Task: estimate the LAK result for a neutral N vacancy (VN) in N₂S₂SeY₄ (C2/m) (27-atom host supercell, chemical potentials taken from the elemental phases) (remark: doubtful: it includes the strain energy of another functional's geometry).
Answer: defect formation enthalpy ΔH_f 3.89 eV